First-principles data

C15H14ClN5O4 (C2/c, no. 15) by r²SCAN+rVV10 shifted to the HSE06 gap => refractive index in the long-wavelength limit 1.86, electronic contribution to the dielectric constant 3.46, n(589 nm) 1.95, long-wavelength birefringence 0.498, birefringence value (Δn) at λ = 589 nm 0.599, Abbe number V_d 12
Sc3Ni8In (R3m, no. 160) by r²SCAN => ρλ figure of merit along the worst transport axis 17.3 ×10⁻¹⁶ Ω m²
CuMnPa2O8 (P1, no. 1) by r²SCAN => enthalpy of formation -2.80 eV atom⁻¹
C14H26N2O8 (C2) by HSE => calculated band gap 4.55 eV
CaMg3Cu2 (P6/mmm, no. 191) by r²SCAN => average volume per atom 20.8 Å³ per atom
Ba2CdGe2O7 (P-42_1m, no. 113) by r²SCAN => m_h (∥ ab) 6.1 mₑ, effective mass of holes in the c direction 2.7 mₑ
Cu2FeO4 (Imma, no. 74) by r²SCAN+U => energy above the convex hull 80 meV per atom, crystallographic density D_x 5.73 g/cm3
LaIr2Al3 (Cmcm, no. 63) by r²SCAN => interband ε_2 at 3 eV 8.1, interband ε_2 at 5 eV 8.7
Rb4Cd2PbGe (Amm2, no. 38) by r²SCAN shifted to the HSE06 gap+SOC => refractive index in the long-wavelength limit 3.32, electronic contribution to the dielectric constant 11.0, n(589 nm) 3.81, long-wavelength birefringence 0.615, birefringence value (Δn) at λ = 589 nm 1.912, photon energy at which the direct absorption coefficient reaches 1 μm⁻¹ 0.74 eV
Mn2Fe (I4/mmm, no. 139) by r²SCAN => main component V_zz of the EFG tensor at Mn -0.88 ×10²¹ V/m², EFG asymmetry parameter η at the Mn site 0.01, magnitude of C_Q(Mn) 6.99 MHz, highest nuclear quadrupole resonance frequency of manganese 2.10 MHz, main component V_zz of the EFG tensor at Fe 2.01 ×10²¹ V/m², EFG asymmetry parameter η at the Fe site 0.02
TiTaS4 (C2/m) by r²SCAN+rVV10 => density of states at the Fermi energy including spin-orbit interaction 0.38 per eV per atom, binding energy per atom relative to free atoms (SOC included) 5.53 eV atom⁻¹
La2IrAu3Ge4 (P4mm, no. 99) by r²SCAN => unscreened Drude ħω_p 4.37 eV, unscreened plasma energy (minimum over polarisation directions) 3.41 eV, energy of the lowest plasmon mode 13.43 eV, solar absorptivity of the opaque material 45 %, visible transmittance T_vis at a film thickness of 10 nm 29 %, energy width ΔE of the hyperbolic window 0.00 eV
Nb2NiSi2 (Immm) by r²SCAN => average volume per atom 14.1 Å³ per atom
Ti6NbAl5 (Cmmm, no. 65) by r²SCAN => magnetization 0.037 T, spin polarization P at the Fermi energy 19 %
TiNb5 (Cmmm) by r²SCAN => titanium 3d density of states at the Fermi energy per eV per titanium atom 1.95, niobium 4d density of states at the Fermi energy per eV per niobium atom 1.28
Ti8CrGe2 (Immm, no. 71) by r²SCAN => avg. Bader vol. (Ti) 13.2 Å^3, avg. Bader vol. (Cr) 21.0 Å^3, avg. Bader vol. (Ge) 25.0 Å^3
Y6Ag5Ge (Cmmm, no. 65) by r²SCAN => absorption cross section per unit volume of a small sphere in water from 400 to 700 nm 23 μm²/μm³, absorption cross section per unit volume of a small sphere in water from 700 to 1350 nm 8.3 μm²/μm³
Sr3Ga2Ge4 (C2/m, no. 12) by r²SCAN => real dielectric function ε_1(633 nm) 14, imaginary part of the dielectric function at 633 nm 18
LaPdCuSn2 (P2_1/m, no. 11) by r²SCAN => density of states at the Fermi energy including spin-orbit interaction 0.43 per eV per atom
Cs2BeHfS4 (Fddd, no. 70) by r²SCAN+rVV10 => DOS effective mass m_d* of the conduction band 1.4 mₑ, 300 K effective density of conduction-band states N_C 4.3e+19 per cm³, splitting between the lowest and second-lowest conduction bands 0.00 eV, valence-band hole effective mass 1.5 mₑ, hole DOS mass m_dh 2.4 mₑ, effective density of states for holes at T = 300 K 9.1e+19 per cm³
NaHg6F12 (R-3, no. 148) by r²SCAN => Hg 5d PDOS per atom integrated over occupied states 9.9, normalized first moment of the occupied Hg 5d projected density of states about E_F -6.25 eV, F 2p PDOS per atom integrated over occupied states 5.7, normalized first moment of the occupied F 2p projected density of states about E_F -5.06 eV
Bi2CoAlO6 (R3) by r²SCAN+U => Bi 6s PDOS per atom integrated over occupied states 1.8, centroid of the occupied Bi 6s PDOS (E_VBM = 0) -8.34 eV, Bi 6p PDOS per atom integrated over occupied states 1.3, centroid of the occupied Bi 6p PDOS (E_VBM = 0) -3.87 eV, Al 3p PDOS per atom integrated over occupied states 0.6, centroid of the occupied Al 3p PDOS (E_VBM = 0) -4.96 eV
Pd3SnSb2 (P2_1/m, no. 11) by r²SCAN => Sb 5s PDOS per atom integrated over occupied states 1.7, normalized first moment of the occupied Sb 5s projected density of states about E_F -9.53 eV, Sb 5p PDOS per atom integrated over occupied states 3.2, normalized first moment of the occupied Sb 5p projected density of states about E_F -3.62 eV
LiCr2P3O10 (P2_1/m, no. 11) by r²SCAN+U => avg. Bader vol. (Li) 3.5 Å^3, avg. Bader vol. (Cr) 10.9 Å^3, avg. Bader vol. (P) 2.8 Å^3, avg. Bader vol. (O) 14.9 Å^3